α-In₂Se₃-type monolayer In₂S₂Se (S-In-S-In-Se, bottom to top), relaxed from a polar start, fourfold metal below and sixfold above | r²SCAN+rVV10 (remark: not checked against measurements; another form is lower than the polar one) | E_v(Γ) vs. top-surface vacuum level: -6.608 eV | CBM at Γ vs. vacuum (top surface): -5.712 eV
amorphous In-Zn oxide (In:Zn = 2:1), O atom (bonded to 4 In at 2.08 to 2.32 Å), defect-free, quenched sample 4 | r²SCAN with semicore states (remark: such values missed their lab check; a learned potential made the glass) | ¹⁷O quadrupolar coupling constant C_Q: 3.48 MHz
amorphous LaAlO3, reaction Al-O + NH3 → Al-NH2 + H-O of one molecule with one Al-O bond, at one 1.78 Å bond picked for a low transition state and for a low product, with the attacked Al bonded to 4 O, and the leaving O to 3 Al and 1 La at angles of 91°, 92° and 175° to the bond, before the molecule comes | r²SCAN+rVV10 (remark: a learned potential made the glass) | q_Bader(attacked Al): 2.47 e | Bader charge of the leaving oxygen: -1.65 e
gallium arsenide GaAs [F4̄3m], in shear on (111) along [1-10], other stresses relaxed | r2SCAN | strain normal to the shear plane at 1.4% shear strain: 0.0 % | strain normal to the shear plane at 3.5% shear strain: 0.0 % | strain normal to the shear plane at 7% shear strain: 0.1 % | strain normal to the shear plane at 10.5% shear strain: 0.2 % | strain normal to the shear plane at 14% shear strain: 0.3 % | strain normal to the shear plane at 17.5% shear strain: 0.4 %
m-Hf₀.₅Zr₀.₅O₂ (010) slab in vacuum (P21/c, 6 cation layers), Hf and Zr in alternate planes, with 2 × (O replaced by 2 F) on each face per 27 Å² cell | r²SCAN+rVV10 (remark: the same calculation in HSE06 missed its lab check; the k-mesh can miss a band edge) | ionization energy from the bulk VBM at the surface with the higher vacuum level: 9.04 eV | IP (bulk VBM, lower-vacuum-level side): 8.22 eV
single adatom of Ta at a step of type A (square microfacet) on Pt(111) | PBEsol (remark: the adatom is metastable, as it's lower once it enters or rearranges the surface) | energy at the lower step edge relative to the terrace: -1.766 eV
bare Ni(111), ordered monolayer of the thiol C6HF5S (R-SH → RS* + ½ H2, R = pentafluorophenyl), 3.85 molecules per nm², 2 per cell | BEEF-vdW on rev-vdW-DF2 geometries (remark: not checked against measurements) | grafting energy per molecule from the vapour onto the ungrafted surface (favourable when negative): -1.47 eV | work function of the bare surface: 5.28 eV
NiSi2 [Fm-3m], Ti migration by the vacancy mechanism, on Ni's site, paired with a vacancy of Ni, rich limits set by the pure elements or spontaneous vacancies, ignoring other compounds | PBEsol on r²SCAN geometries (remark: the same calculation in r2SCAN missed its lab check; an upper bound; diffusion in real samples may be far faster) | Q with thermal equilibrium vacancies (Ni-rich limit): 3.71 eV | Q with thermal equilibrium vacancies (Si-rich limit): 2.36 eV
amorphous GaZnO_x (Ga/Zn = 1/1), O atom (bonded to 1 Ga and 2 Zn; 2.82 Å from the defect) at interstitial H (charge -1; as H on metal; nearest metals Zn at 1.6 Å, Zn at 2.2 Å, Zn at 2.4 Å, Zn at 2.8 Å and Ga at 2.8 Å) | HSE06 on r²SCAN geometries (remark: such values missed their lab check; a learned potential made the glass; usually not the lowest form at this charge; includes a lasting rearrangement of the glass) | ¹⁷O quadrupolar coupling constant C_Q: 4.89 MHz
amorphous ZrO₂ sandwiched between TiN(001) electrodes with 5.2 additional O atoms/nm², added F atom (bonded to 1 Ti at 2.10 Å and 2 Zr at 2.24 to 2.29 Å; 1.9 Å into the amorphous ZrO2 from the electrode's outer plane) at F on O's site (1.9 Å into the amorphous ZrO2 from the electrode's outer plane) in a stack | r2SCAN (remark: one small model of the interface) | ground-state Bader charge of F: -0.80 e | on-site electron population difference, core-hole state minus ground state, in bands within ~1 eV of E_F: 0.00
F on O's site in amorphous InGaZnO4 (cooled at 270 K/ps), mean over sites | HISS (remark: a learned potential made the glass; not checked against measurements; a lower hop is often missed; one hop doesn't show how mobile it is) | lowest barrier to a single site-to-site hop of F, q = +1: 1.39 eV
cobalt silicide CoSi [P2₁3], S trapped at a vacancy of Co, S next to 3 Co and 5 Si | r2SCAN | shortest sulfur-cobalt distance: 2.15 angstrom | shortest sulfur-silicon distance: 2.23 angstrom | d(S–V_Co) with the vacancy at the nearest ideal Co site: 0.69 angstrom
TaN [P-6m2], dissolved Au, rich limits set by the pure elements or spontaneous vacancies, ignoring other compounds | PBEsol on r²SCAN geometries (remark: the same calculation in r2SCAN missed its lab check; may not be converged with the cell's size; this route is in doubt) | equilibrium activation energy Q for diffusion via N vacancies in the Ta-rich limit, measured from its lowest-energy site: 8.94 eV | equilibrium activation energy for diffusion by the N vacancy mechanism, relative to its most stable site (N-rich limit): 16.95 eV
α-cristobalite SiO2(101) with 4.9 single silanols per nm², band of the Hf-N stretch of NH2 bonded to Hf (mixed with the rock of NH2 bonded to Hf; one mode per cell) at the reacting site after the step O-HfI3* + NH3 → O-HfI2(NH2)* + HI (earlier: HfI4 binds at O-H and loses I as HI), 1.6 nm² cell | PBEsol (remark: another conformer than in r2SCAN+rVV10; the product may have lower forms) | mean internuclear distance r of the bonds taking part in the stretch: 2.052 angstrom
Si₀.₅Ge₀.₅(100)(2×1) with two H per dimer (one on each atom), etch step (*Si)2GeH2 → the surface without it + GeH2(g) (GeH2 leaving; once the site has reacted with 1 H2), at the Ge that starts bonded to H at 1.53, H at 1.54, Si at 2.39 and Si at 2.40 Å, whose 2.40 Å bond breaks, whose 2.39 Å bond breaks, 1.22 nm² cell | r²SCAN+rVV10 (remark: this method missed its lab check on desorption; one random arrangement of the alloy) | reaction energy to separated products: 4.40 eV
niobium silicide NbSi₂ [P6₂22], dissolved Re, rich limits set by the pure elements or spontaneous vacancies, ignoring other compounds | optB86b-vdW on r²SCAN geometries (remark: not checked against measurements) | equilibrium activation energy for diffusion by the interstitial mechanism, relative to its most stable site (Nb-rich limit): 4.29 eV | equilibrium activation energy for diffusion by the interstitial mechanism, relative to its most stable site (Si-rich limit): 5.89 eV
intermetallic Al₃Ti [I4/mmm], free-standing 1.37 nm thick (112) film, D022 structure, 6 atomic layers, 300 K, current along [11-1], by projection on atomic spheres | r2SCAN (remark: magnetic here, unlike the bulk, perhaps spuriously; functionals differ widely on its moments) | ballistic conductance projected onto layer 1 from the top (Al + Ti), normalized to the total: 20.6 % | ballistic conductance projected onto layer 2 from the top (Al + Ti), normalized to the total: 15.9 % | ballistic conductance projected onto layer 3 from the top (Al + Ti), normalized to the total: 13.7 % | ballistic conductance projected onto layer 4 from the top (Al + Ti), normalized to the total: 13.6 % | ballistic conductance projected onto layer 5 from the top (Al + Ti), normalized to the total: 15.7 % | ballistic conductance projected onto layer 6 from the top (Al + Ti), normalized to the total: 20.6 %
single Hf atom on unsupported 1H-phase WSe₂ monolayer with a W vacancy and three of the Se atoms bonded to it also missing, cut from the upper face, where it lands from above | r²SCAN+rVV10 | q_Bader(Hf): 1.60 e | Hirshfeld-partitioned spin magnetization on Hf: 0.24 μ_B | total spin moment M_tot: 2 μ_B | r_min(Hf–Se): 2.58 angstrom | r_min(Hf–W): 3.12 angstrom
amorphous GaZnO_x (Ga/Zn = 5/1), Ga atom (bonded to 4 O; 3.61 Å from the defect) at an O vacancy with one H 3.9 Å away (charge -1; as H on metal; the missing O was bonded to 2 Ga and 2 Zn; the metals nearest to the vacant site are Ga at 1.4 Å, Ga at 1.7 Å, Ga at 2.1 Å, Ga at 3.0 Å and Ga at 3.6 Å) | HSE06 on r²SCAN geometries (remark: such values missed their lab check; a learned potential made the glass; metals trap two of the electrons; the sign means little, as η is near 1) | ⁷¹Ga C_Q: -7.5 MHz
acid hydrolysis of the Sc–O bond in the Sc₂O₃ cluster model ScCl₂(H₂O)-OSc(OH)₂(H₂O) by aqueous H₃O⁺, 3 further explicit waters, etchant at 1 mol/L, hydrolysis | PBE0-D3(BJ)/SMD//B3LYP-D4 (remark: this method missed its lab check; includes the metal's uptake of water; the metal may hold too few waters; forms with a further bridge, which can be much lower, were left out) | free energy of the pre-reaction complex with respect to the isolated reactants at 25 °C: -115.4 kJ mol⁻¹ | relative Gibbs free energy of the Sc–O cleavage TS at 25 °C (separated reactants = 0): -66.0 kJ mol⁻¹ | ΔG(separated reactants → product complex) at 25 °C: -83.5 kJ mol⁻¹
Ni adatom, S side, on free-standing monolayer Janus 2H-WSSe | r²SCAN+rVV10 + spin-orbit coupling (remark: such values missed their lab check) | (+/0) donor level above the valence band: -0.19 eV | (+/0) donor level below the conduction band: 1.77 eV | vacuum-aligned ε(+1/0): -5.61 eV
vacancy-compensated Tb-doped Pca2₁ HfO₂, Tb on 12.5% of cation sites and vacancies on 3.12% of O sites, stress-free, one quasi-random Hf28Tb4O62 cell, uniform polarization reversal with oxygen crossing the cation planes, through Pbcm | r²SCAN+rVV10 (remark: this method missed its lab check; real films switch at far lower fields) | theoretical intrinsic coercivity from the steepest slope of the polarization-reversal path, forward: 21.3 MV/cm | intrinsic coercive field for backward switching, from the steepest slope of the energy path: 30.3 MV/cm
amorphous indium gallium zinc oxide with an atomic ratio of In:Ga:Zn = 1:4:1, Ga atom (with a share of the trapped electrons; neighbours O at 1.91, 1.93 and 1.97 Å; nearest metal Zn at 2.56 Å; 3.16 Å from the defect) at interstitial H (charge -1; as a hydroxyl; nearest metals Ga at 2.4 Å, Ga at 2.6 Å, Zn at 2.7 Å, Ga at 2.8 Å and In at 3.0 Å) | r²SCAN ΔSCF (remark: not checked against measurements; a learned potential made the glass; it may ionize in a larger cell; metals trap two of the electrons, and in HSE06 such forms are almost never as stable as charge +1; without the cell's charged background, about 0.2 eV higher per unit of positive charge) | Ga 2p XPS binding energy shift vs. the mean over Ga atoms in the defect-free film: -1.13 eV
Si(100)-(2×1), with one OH and one H on each dimer, and every OH on the same side of the row, C atom (in a molecule with no bond to the surface; bonded to H, O and C) of intact adsorbed benzaldehyde, coverage 0.85 per nm² | r²SCAN+rVV10 (remark: the surface is metastable, as it has a lower form; at best metastable, as a reacted form is lower) | r(C-H): 1.10 angstrom | r(C-O): 1.23 angstrom | C-C bond distance: 1.45 angstrom | z − z(top heavy atom of the adsorbate-free surface): 1.5 angstrom